First-principles data

With HSE06 hybrid DFT, we obtain for PdCs2C2 [P-3m1] a theoretical smallest valence-to-conduction band separation at the same k-point of 2.61 eV and a theoretical SOC-corrected band gap of 2.49 eV. With HSE06 hybrid DFT, we obtain for ThPdLa2O6 [P4/mmm] a theoretical smallest valence-to-conduction band separation at the same k-point of 1.29 eV.